Simulation summary

Q: What does LDA on rescaled PBEsol geometries give for the Ni(557) surface (space group Fm-3m) (unreconstructed (111) vicinal) (remark: not checked against measurements)?
A: The E_surf is 2.72 J/m^2.
As measured, Ni (fcc, Fm-3m) has a mean surface energy of 1.8 J/m².

Q: What does one-shot HSE06 on r2SCAN+rVV10 orbitals and geometries give for an isolated (11-20)-oriented La2O3 film with 8 cation layers, taken from the hexagonal P-3m1 structure (orientation given for a 3.9 × 3.9 × 6.1 Å bulk cell, each surface carrying 4 adsorbed H2O per 41 Å²) (remark: the same calculation in r2SCAN+rVV10 missed its lab check)?
A: The E_surf (mean of both faces, relative to the crystal and free H2O at 0 K) is -0.72 J/m^2 and the binding energy per adsorbed H2O relative to the pristine film (negative for favorable binding) is -1.140 eV.

Q: What does PBEsol on r2SCAN+rVV10 geometries give for a substrate-free Hf0.5Zr0.5O2 film 8 cation layers thick, cut parallel to the (011) plane of the antipolar Pbca crystal (indices defined for lattice constants 10.0, 5.2, 5.1 Å, hafnium and zirconium occupying alternate planes, double-sided adsorption with 6 H2O per side in a 73 Å² cell) (remark: the same calculation in r2SCAN+rVV10 missed its lab check)?
A: The E_surf (mean of both faces, relative to the crystal and free H2O at 0 K) is -0.23 J/m^2 and the binding energy per adsorbed H2O relative to the pristine film (negative for favorable binding) is -1.470 eV.

Task: estimate the LDA on r2SCAN+rVV10 geometries result for a slab model of the orthorhombic Pca21 ZrO2 (100) surface (free-standing, 6 cation layers) (bare slab, polar direction along c) (remark: not checked against measurements; it may have no barrier to the lower form; only metastable).
Answer: E_surf (mean of both faces) 1.74 J/m^2, ΔE_tot w.r.t. the bulk P21/c phase 505.2 meV per cation and absolute difference in E_vac between the top and bottom surfaces 0.00 eV

Task: estimate the RPBE on rescaled PBEsol geometries result for the (375) surface of NiSi2 (fluorite structure, unreconstructed, terrace ending in a whole Si-Ni-Si layer, vicinal to (111), second lowest-energy edge termination in PBEsol at midway chemical potentials, whose least coordinated atom is Si with 5 neighbours, stoichiometric) (remark: not checked against measurements).
Answer: E_surf 1.06 J/m^2

Q: What does DFT (PBEsol) give for the Co(6-1-50) surface (space group P6_3/mmc) (vicinal, unreconstructed, terrace plane: (10-10), terrace termination: short d12, edge termination: 2nd lowest PBEsol energy, min. CN: 5 (Co)) (remark: not checked against measurements)?
A: The E_surf is 2.99 J/m^2.
Experimentally, Co (phase not stated) has a mean surface energy of 2.282 J/m² (high temperature, printed temperature unit doubtful).

Task: estimate the one-shot HSE06 on r2SCAN+rVV10 orbitals and geometries result for a substrate-free alpha-Ga2O3 film (R-3c corundum) with (10-10) orientation and 10 layers of cations (orientation given in the axes of a 5.0 × 5.0 × 13.4 Å cell, both faces clean) (remark: not checked against measurements).
Answer: E_surf (mean of both faces) 1.57 J/m^2, energy relative to the bulk β (C2/m) phase 401.9 meV per cation and energy of the bulk phase the film was cut from, relative to β (C2/m) 72.4 meV per cation

Q: What does PBEsol on r2SCAN+rVV10 geometries give for an isolated SnO2(110) slab of 2 cation planes built from the α-PbO2-like Pbcn phase (orientation given in the axes of a 4.7 × 5.7 × 5.2 Å cell, both faces clean) (remark: not checked against measurements)?
A: The E_surf (mean of both faces) is 1.27 J/m^2, the ΔE vs. bulk rutile (P42/mnm) is 813.0 meV per cation, the E_bulk(parent crystal) − E_bulk(rutile, P42/mnm) is 42.4 meV per cation and the absolute difference in E_vac between the top and bottom surfaces is 0.00 eV.

Task: estimate the RPBE on rescaled PBEsol geometries result for the Pt(701) surface (space group Fm-3m) (unreconstructed (100) vicinal) (remark: not checked against measurements).
Answer: E_surf 1.63 J/m^2
When Pt (Fm-3m) is measured, the mean surface energy is 2.28 J/m² (at the melting point).

Task: estimate the RPBE on rescaled PBEsol geometries result for the Ir(650) surface (space group Fm-3m) (unreconstructed (110) vicinal) (remark: not checked against measurements).
Answer: E_surf 2.67 J/m^2

Task: estimate the PBEsol on r2SCAN+rVV10 geometries result for a substrate-free HfO2 film 8 cation layers thick, cut parallel to the (210) plane of the antipolar Pbca crystal (orientation given for a 10.0 × 5.2 × 5.0 Å bulk cell, each surface carrying 6 adsorbed H2O per 73 Å²) (remark: the same calculation in r2SCAN+rVV10 missed its lab check).
Answer: E_surf (mean of both faces, relative to the crystal and free H2O at 0 K) -0.40 J/m^2 and binding energy per adsorbed H2O relative to the pristine film (negative for favorable binding) -1.565 eV